At the r2SCAN+rVV10 level, TiNb2Se2S4 (space group R3m) shows a band centre from the Fermi level (filled shells, S 3p) of -3.19 eV. According to DFT (r2SCAN), MnFeRuAs (space group F-43m) has an elastic constant (C11) of 241 GPa, an elastic constant (C12) of 141 GPa and an elastic constant (C44) of 81.8 GPa. According to DFT (r2SCAN), ZrTi2AgN (space group P4/mmm) has a field gradient Vzz (Zr) of -10.3 ×10²¹ V/m², a field gradient's asymmetry (Zr) of 0.00, a quadrupole coupling size (Zr) of 43.7 MHz, a highest NQR line (Zr) of 13.1 MHz, a field gradient Vzz (Ti) of -7.96 ×10²¹ V/m² and a field gradient's asymmetry (Ti) of 0.09. At the r2SCAN+rVV10 level, KNbI6 (space group F-43m) shows an energy above hull of 71 meV/atom, a cohesive energy of 2.80 eV/atom, a density of 4.17 g/cm³ and a formation energy with spin-orbit coupling of -0.738 eV/atom. At the DFT (r2SCAN) level, Sc3Ir2Ag (space group P4/mmm) shows an interband ε2 (0.5 eV) of 63, an interband ε2 (0.75 eV) of 43, an interband ε2 (1 eV) of 47, an interband ε2 (1.25 eV) of 37, an interband ε2 (1.5 eV) of 21 and an interband ε2 (2 eV) of 11. At the hybrid DFT (HSE06) level, FrCuPuSe3 (space group Cmcm) shows a calculated least direct gap of 1.17 eV. At the r2SCAN shifted to the HSE06 gap level, Rb2In3 (space group I4/mmm) shows a refractive index at 589 nm (across c) of 3.76 and a refractive index at 589 nm (along c) of 3.78. At the DFT (r2SCAN) level, Ti2MnFeRh2Al2 (space group P-4m2) shows a nearest neighbours (Fe–Al) of 2.57 Å, a nearest neighbours (Rh–Al) of 2.57 Å, a nearest neighbours (Ti–Fe) of 2.57 Å, a nearest neighbours (Ti–Rh) of 2.57 Å and a nearest neighbours (Mn–Al) of 2.60 Å. At the DFT (r2SCAN) level, Mg7Rh2In2 (space group Immm) shows a field gradient Vzz (Rh) of -1.38 ×10²¹ V/m², a field gradient's asymmetry (Rh) of 0.14, a field gradient Vzz (In) of -7.30 ×10²¹ V/m², a field gradient's asymmetry (In) of 0.32, a quadrupole coupling size (In) of 136 MHz and a highest NQR line (In) of 22.5 MHz. According to r2SCAN+U, huntite-type TbCr3(BO3)4 has a hole mass (in the ab plane) of 3.6 m_e and a hole mass (along c) of 3.7 m_e. At the DFT (r2SCAN) level, RhPd2AuIn4 (space group R-3m) shows a plasma frequency of 6.45 eV, a rms Fermi velocity of 8.04 ×10⁵ m/s, a resistivity times mean free path of 10.3 ×10⁻¹⁶ Ω m², a lowest plasma frequency of 5.78 eV, a highest plasma frequency of 6.76 eV and a resistivity times mean free path along best axis of 9.84 ×10⁻¹⁶ Ω m². At the hybrid DFT (HSE06) level, Sr5Bi3O (space group I4/mcm) shows a sizes of the largest moments within atomic spheres (Bi) of 0.19 μB. According to DFT (r2SCAN), LiPrO2 (space group P2_1/c) has an electron density of states mass of 2.3 m_e, an effective density of conduction states at 300 K of 8.6e+19 per cm³, a distance to the next conduction band of 0.32 eV, a hole mass of 1.8 m_e, a hole density of states mass of 2.5 m_e and an effective density of valence states at 300 K of 1e+20 per cm³. According to DFT (r2SCAN), Co5Ni7 (space group Cmmm) has a volume of 11 Å³/atom. At the DFT (r2SCAN) level, Nb5Ru10ZnB4 (space group P4/m) shows an elastic constant (C11) of 456 GPa, an elastic constant (C12) of 195 GPa, an elastic constant (C13) of 178 GPa, an elastic constant (C33) of 487 GPa, an elastic constant (C44) of 148 GPa and an elastic constant (C66) of 150 GPa. At the r2SCAN with spin–orbit coupling level, GaTaO4 (space group I41md) shows a valence spin splitting of 0.00 meV, a conduction spin splitting of 18 meV and a conduction spin splitting coefficient α of 0.22 eV Å.